Computed values

Hydrogen at an interstitial site (H_{i}) in monoclinic HfO2 (defect charge +1, excluding free-carrier scattering, n_def = 1×10²⁰ cm⁻³, cell with a < b < c) was studied in r2SCAN + T-matrix and Boltzmann transport (remark: this method missed its lab check on dopants that give free carriers; the defect's scattering is probably a little low; the host's anharmonic force constants fit less well than usual), where its κph (∥ a, 300 K) equals 12.6 W/mK, its κL along b at 300 K equals 14.0 W/mK and its lattice thermal conductivity perpendicular to the ab plane at 300 K equals 10.7 W/mK. A cobalt atom occupying an aluminum lattice site (Co_{Al}) in zinc-blende AlP (charge state -1, 3 unpaired electrons, free-carrier scattering neglected, defect concentration 1 × 10²⁰ cm⁻³) was studied in r2SCAN + T-matrix and Boltzmann transport (remark: this method missed its lab check on dopants that give free carriers; the defect's scattering is probably a little low; leaves out scattering by the defect's spin or reorientation), where its κL (300 K, boundary MFP 20 nm) equals 11.9 W/mK, its κL (300 K, boundary MFP 100 nm) equals 25.6 W/mK and its κL (300 K, boundary MFP 1000 nm) equals 46.0 W/mK. Within r2SCAN + T-matrix and Boltzmann transport, a scandium atom occupying a carbon lattice site (Sc_{C}) in 3C-SiC (F-43m, #216) (+1 charge state, Sc relaxes to an interstitial-like position next to the vacated site, phonon scattering by free carriers not included) (remark: this method missed its lab check on dopants that give free carriers; the defect's scattering is probably a little low; may not be converged in the phonon mesh) is found to have a lattice thermal conductivity κL (300 K, 1e17 defects/cm³) of 503 W/mK, a lattice thermal conductivity at 300 K for a defect concentration of 1 × 10¹⁸ cm⁻³ of 483 W/mK, a phonon thermal conductivity at 300 K and a defect density of 1 × 10¹⁹ cm⁻³ of 375 W/mK and a lattice thermal conductivity at 300 K for a defect concentration of 1 × 10²⁰ cm⁻³ of 197 W/mK. A titanium atom occupying a tin lattice site (Ti_{Sn}) in cassiterite (SnO2) (defect charge q = 0, n_def = 1 × 10^20 cm^-3, orientation-averaged) was studied in PBEsol (partly with r2SCAN force constants) + T-matrix and Boltzmann transport (remark: the same calculation in r2SCAN missed its lab check), where its phonon thermal conductivity at 300 K with the defect's mass mismatch but unchanged force constants equals 34.5 W/mK and its κL (300 K, defect IFC perturbation only) equals 34.2 W/mK. A phosphorus atom occupying a gallium lattice site (P_{Ga}) in monoclinic Ga2O3 (+2 charge state, tetrahedrally coordinated Ga site, defect density 1×10^20 cm^-3, without phonon-carrier scattering, cell with b < c < a) was studied in r2SCAN + T-matrix and Boltzmann transport (remark: this method missed its lab check on dopants that give free carriers; the defect's scattering is probably a little low), where its κph (∥ a, 300 K) equals 12.3 W/mK, its κL along b at 300 K equals 18.7 W/mK and its lattice thermal conductivity perpendicular to the ab plane at 300 K equals 15.9 W/mK. Oxygen at an interstitial site (O_{i}) in wurtzite AlN (P63mc, #186) (defect charge q = 0, n_def = 1 × 10^20 cm^-3, orientation-averaged) was studied in HSE06 (partly with r2SCAN force constants) + T-matrix and Boltzmann transport (remark: the same calculation in r2SCAN missed its lab check), where its κL (300 K, boundary MFP 20 nm) equals 30.4 W/mK, its κL (300 K, boundary MFP 100 nm) equals 66.3 W/mK and its κL (300 K, boundary MFP 1000 nm) equals 117 W/mK. Within HSE06 (partly with r2SCAN force constants) + T-matrix and Boltzmann transport, a hydrogen atom occupying a nitrogen lattice site (H_{N}) in hexagonal GaN (uncharged, H shifted off its lattice site, akin to an interstitial next to a vacancy, mean over directions) (remark: the same calculation in r2SCAN missed its lab check; from a small supercell, whose images affect the defect strongly) is found to have a lattice thermal conductivity κL (300 K, 1e17 defects/cm³) of 238 W/mK, a lattice thermal conductivity at 300 K for a defect concentration of 1 × 10¹⁸ cm⁻³ of 230 W/mK, a phonon thermal conductivity at 300 K and a defect density of 1 × 10¹⁹ cm⁻³ of 184 W/mK and a lattice thermal conductivity at 300 K for a defect concentration of 1 × 10²⁰ cm⁻³ of 84.4 W/mK. Interstitial Fe in alpha-Al2O3 (R-3c) (charge +2, no free-carrier scattering, averaged over directions) was studied in r2SCAN + T-matrix and Boltzmann transport (remark: this method missed its lab check on dopants that give free carriers; the defect's scattering is probably a little low), where its lattice thermal conductivity κL (300 K, 1e17 defects/cm³) equals 39.5 W/mK, its lattice thermal conductivity at 300 K for a defect concentration of 1 × 10¹⁸ cm⁻³ equals 39.4 W/mK, its phonon thermal conductivity at 300 K and a defect density of 1 × 10¹⁹ cm⁻³ equals 38.3 W/mK, its lattice thermal conductivity at 300 K for a defect concentration of 1 × 10²⁰ cm⁻³ equals 31.2 W/mK and its κL at 300 K with 1 × 10²¹ defects/cm³ equals 16.7 W/mK. Within r2SCAN + T-matrix and Boltzmann transport, arsenic at an interstitial site (As_{i}) in diamond (C) (charge state +1, 2 unpaired electrons, free-carrier scattering neglected, defect concentration 1 × 10²⁰ cm⁻³) (remark: this method missed its lab check on dopants that give free carriers; leaves out scattering by the defect's spin or reorientation) is found to have a κL (300 K, boundary MFP 20 nm) of 56.3 W/mK, a κL (300 K, boundary MFP 100 nm) of 130 W/mK and a κL (300 K, boundary MFP 1000 nm) of 209 W/mK. An antimony atom occupying a boron lattice site (Sb_{B}) in BN (F-43m, #216) (charge state +1, 1 unpaired electron, free-carrier scattering neglected, defect concentration 1 × 10²⁰ cm⁻³) was studied in HSE06 (partly with r2SCAN force constants) + T-matrix and Boltzmann transport (remark: the same calculation in r2SCAN missed its lab check on dopants that give free carriers; the defect's scattering is probably a little low; leaves out scattering by the defect's spin or reorientation; from a small supercell, whose images affect the defect strongly), where its κL (300 K, boundary MFP 20 nm) equals 54.8 W/mK, its κL (300 K, boundary MFP 100 nm) equals 125 W/mK and its κL (300 K, boundary MFP 1000 nm) equals 197 W/mK. Within PBEsol (partly with r2SCAN force constants) + T-matrix and Boltzmann transport, a titanium atom occupying a boron lattice site (Ti_{B}) in zinc-blende BAs (charge-neutral, 1 unpaired spin, Ti relaxed off-center to an interstitial-like position next to a vacancy) (remark: the same calculation in r2SCAN missed its lab check; leaves out scattering by the defect's spin or reorientation; rough, as its electronic state depends on the k-points; sensitive to a small gap between the defect's levels) is found to have a lattice thermal conductivity κL (300 K, 1e17 defects/cm³) of 1200 W/mK, a lattice thermal conductivity at 300 K for a defect concentration of 1 × 10¹⁸ cm⁻³ of 864 W/mK, a phonon thermal conductivity at 300 K and a defect density of 1 × 10¹⁹ cm⁻³ of 282 W/mK and a lattice thermal conductivity at 300 K for a defect concentration of 1 × 10²⁰ cm⁻³ of 77.1 W/mK. An oxygen atom occupying a phosphorus lattice site (O_{P}) in zinc-blende InP ([defect] = 1×10²⁰ cm⁻³, q = +1, ignoring scattering from mobile carriers) was studied in PBEsol (partly with r2SCAN force constants) + T-matrix and Boltzmann transport (remark: the same calculation in r2SCAN missed its lab check on dopants that give free carriers; the defect's scattering is probably a little low; the change in the bonds probably reaches beyond the atoms calculated), where its κL (300 K, boundary MFP 20 nm) equals 3.95 W/mK, its κL (300 K, boundary MFP 100 nm) equals 9.37 W/mK and its κL (300 K, boundary MFP 1000 nm) equals 20.7 W/mK. Within PBEsol (partly with r2SCAN force constants) + T-matrix and Boltzmann transport, H on P's site in zinc-blende GaP (F-43m) (charge +2, H relaxed off the site, no free-carrier scattering, 1e20 defects/cm³) (remark: the same calculation in r2SCAN missed its lab check on dopants that give free carriers; the defect's scattering is probably a little low; rough, as an atom is too loosely held to be harmonic) is found to have a κL (300 K, boundary MFP 20 nm) of 5.36 W/mK, a κL (300 K, boundary MFP 100 nm) of 8.93 W/mK and a κL (300 K, boundary MFP 1000 nm) of 12.2 W/mK. Within PBEsol (partly with r2SCAN force constants) + T-matrix and Boltzmann transport, a beryllium atom occupying a germanium lattice site (Be_{Ge}) in zinc-blende Ge0.5Si0.5 (ordered cell, defect charge -2, defect density 1e20 cm⁻³, scattering by free carriers not included) (remark: the same calculation in r2SCAN missed its lab check on dopants that give free carriers; from a small supercell, whose images affect the defect strongly; the real, disordered material conducts heat much less well) is found to have a phonon thermal conductivity at 300 K with the defect's mass mismatch but unchanged force constants of 73.8 W/mK and a κL (300 K, defect IFC perturbation only) of 88.9 W/mK. As-site Br in zinc-blende GaAs (q = +2, n_def = 1 × 10²⁰ cm⁻³, no scattering by free carriers) was studied in r2SCAN + T-matrix and Boltzmann transport (remark: this method missed its lab check on dopants that give free carriers; the defect's scattering is probably a little low), where its κL (300 K, defect IFC perturbation only) equals 24.5 W/mK. A calcium atom occupying a zinc lattice site (Ca_{Zn}) in wurtzite ZnO (defect charge q = 0, n_def = 1 × 10^20 cm^-3, orientation-averaged) was studied in PBEsol (partly with r2SCAN force constants) + T-matrix and Boltzmann transport (remark: the same calculation in r2SCAN missed its lab check), where its phonon thermal conductivity at 300 K with the defect's mass mismatch but unchanged force constants equals 44.5 W/mK and its κL (300 K, defect IFC perturbation only) equals 36.5 W/mK. A magnesium atom occupying an aluminum lattice site (Mg_{Al}) in B3 AlAs ([defect] = 1×10²⁰ cm⁻³, q = -1, ignoring scattering from mobile carriers) was studied in HSE06 (partly with r2SCAN force constants) + T-matrix and Boltzmann transport (remark: the same calculation in r2SCAN missed its lab check on dopants that give free carriers; the defect's scattering is probably a little low), where its κL (300 K, defect IFC perturbation only) equals 53.9 W/mK. A tin atom occupying a silicon lattice site (Sn_{Si}) in β-Si3N4 (charge state -2, off-site Sn (interstitial–vacancy-like), free-carrier scattering neglected, defect concentration 1×10²⁰ cm⁻³, directionally averaged) was studied in r2SCAN + T-matrix and Boltzmann transport (remark: this method missed its lab check on dopants that give free carriers; the defect's scattering is probably a little low; this method makes the pure crystal's conductivity far too high), where its κL (300 K, defect IFC perturbation only) equals 91.8 W/mK. Within r2SCAN + T-matrix and Boltzmann transport, Nb on Si's site in diamond cubic Si (Fd-3m) (charge -1, 2 unpaired electrons, no free-carrier scattering, 1e20 defects/cm³) (remark: this method missed its lab check on dopants that give free carriers; leaves out scattering by the defect's spin or reorientation) is found to have a κL (300 K, boundary MFP 20 nm) of 12.6 W/mK, a κL (300 K, boundary MFP 100 nm) of 23.2 W/mK and a κL (300 K, boundary MFP 1000 nm) of 35.4 W/mK. Within HSE06 (partly with r2SCAN force constants) + T-matrix and Boltzmann transport, a magnesium atom occupying an indium lattice site (Mg_{In}) in ZnInGaO4 (R3m, #160) (modeled as ordered, net charge +1 per defect, ignoring phonon scattering by free carriers, mean over all directions) (remark: the same calculation in r2SCAN missed its lab check on dopants that give free carriers; the defect's scattering is probably a little low; the real, disordered material conducts heat much less well) is found to have a lattice thermal conductivity κL (300 K, 1e17 defects/cm³) of 25.4 W/mK, a lattice thermal conductivity at 300 K for a defect concentration of 1 × 10¹⁸ cm⁻³ of 25.3 W/mK, a phonon thermal conductivity at 300 K and a defect density of 1 × 10¹⁹ cm⁻³ of 24.3 W/mK, a lattice thermal conductivity at 300 K for a defect concentration of 1 × 10²⁰ cm⁻³ of 19.2 W/mK and a κL at 300 K with 1 × 10²¹ defects/cm³ of 9.81 W/mK. Within HSE06 (partly with r2SCAN force constants) + T-matrix and Boltzmann transport, a vanadium atom occupying an indium lattice site in cubic In2O3 (In site with C2 symmetry, charge state +2, free-carrier scattering neglected, defect concentration 1 × 10²⁰ cm⁻³) (remark: the same calculation in r2SCAN missed its lab check on dopants that give free carriers; the defect's scattering is probably a little low) is found to have a κL (300 K, boundary MFP 20 nm) of 3.21 W/mK, a κL (300 K, boundary MFP 100 nm) of 5.02 W/mK and a κL (300 K, boundary MFP 1000 nm) of 8.25 W/mK. Interstitial Al in MgO (Fm-3m) (charge +3, no free-carrier scattering, 1e20 defects/cm³) was studied in r2SCAN + T-matrix and Boltzmann transport (remark: this method missed its lab check on dopants that give free carriers; the defect's scattering is probably a little low), where its κL (300 K, boundary MFP 20 nm) equals 13.4 W/mK, its κL (300 K, boundary MFP 100 nm) equals 19.0 W/mK and its κL (300 K, boundary MFP 1000 nm) equals 24.5 W/mK. Within HSE06 (partly with r2SCAN force constants) + T-matrix and Boltzmann transport, a carbon atom occupying an antimony lattice site (C_{Sb}) in cubic AlSb ([defect] = 1×10²⁰ cm⁻³, q = -1, ignoring scattering from mobile carriers) (remark: the same calculation in r2SCAN missed its lab check on dopants that give free carriers) is found to have a phonon thermal conductivity at 300 K with the defect's mass mismatch but unchanged force constants of 33.9 W/mK. Substitutional zinc (Zn_{Ge}) in Ge-I ([defect] = 1×10²⁰ cm⁻³, q = -2, ignoring scattering from mobile carriers) was studied in PBEsol (partly with r2SCAN force constants) + T-matrix and Boltzmann transport (remark: the same calculation in r2SCAN missed its lab check on dopants that give free carriers; the host's gap nearly or wholly closes in this functional; sensitive to a small gap between the defect's levels), where its κL (300 K, boundary MFP 20 nm) equals 6.26 W/mK, its κL (300 K, boundary MFP 100 nm) equals 12.2 W/mK and its κL (300 K, boundary MFP 1000 nm) equals 21.6 W/mK.